Formula	Space group	Functional	Result
Sn4PtPdCa2	Amm2	r2SCAN	resistivity times mean free path along worst axis 20.8 ×10⁻¹⁶ Ω m²
Ag5PdMg2	Pbam	r2SCAN	resistivity times mean free path along worst axis 12.1 ×10⁻¹⁶ Ω m²
Cu12Ca	I4/mmm	r2SCAN	resistivity times mean free path along worst axis 14.4 ×10⁻¹⁶ Ω m²
Sr2Ir4GaGe3	P-4m2	r2SCAN	resistivity times mean free path along worst axis 35.2 ×10⁻¹⁶ Ω m²
Zn2RhTi	Pmmn	r2SCAN	resistivity times mean free path along worst axis 16.2 ×10⁻¹⁶ Ω m²
Pd3Sr2Sb2	P21/c	r²SCAN+rVV10	resistivity times mean free path along worst axis 161 ×10⁻¹⁶ Ω m²
Pt5ZrSi	P4/mmm	r2SCAN	resistivity times mean free path along worst axis 40.9 ×10⁻¹⁶ Ω m²
AuMg2Sr	Cmcm	r2SCAN	resistivity times mean free path along worst axis 23.8 ×10⁻¹⁶ Ω m²
MnIrO4	Cmmm	r²SCAN+U	resistivity times mean free path along worst axis 82.0 ×10⁻¹⁶ Ω m²; spin polarisation of current 50 %
RhPt3Ba2O12	R-3m	r2SCAN	resistivity times mean free path along worst axis 46.7 ×10⁻¹⁶ Ω m²; spin polarisation of current -100 %
β-Pt3Nb	-	r2SCAN	resistivity times mean free path along worst axis 39.2 ×10⁻¹⁶ Ω m²
RuNb3Ti2	P63/mmc	r2SCAN	resistivity times mean free path along worst axis 28.5 ×10⁻¹⁶ Ω m²
IrPtGa2	P4/mmm	r2SCAN	resistivity times mean free path along worst axis 15.6 ×10⁻¹⁶ Ω m²
Ti6MoCo5	Immm	r2SCAN	resistivity times mean free path along worst axis 17.3 ×10⁻¹⁶ Ω m²; spin polarisation of current 25 %
CsPt4O8	R-3m	r2SCAN	resistivity times mean free path along worst axis 406 ×10⁻¹⁶ Ω m²; spin polarisation of current 100 %
NbTiSc	P4/nmm	r2SCAN	resistivity times mean free path along worst axis 53.9 ×10⁻¹⁶ Ω m²